MACE-MPA-0+D3(BJ) (machine-learned potential) predicts that the copper gallium thallium sulfide Cu2GaTlS4 (#82) has a bulk modulus of 72 GPa.

DFT-r2SCAN predicts that Sb2RuFeO6 (R3) has an energy of formation of -1.2 eV per atom.